DFT results

## LiBaBr3 in P21
BEEF-vdW results
calculated density: 3.87 g/cm3

## K2SnS3 in Cmc21
r2SCAN results
calculated density: 2.39 g/cm3
cohesive energy (E_coh): 3.37 eV per atom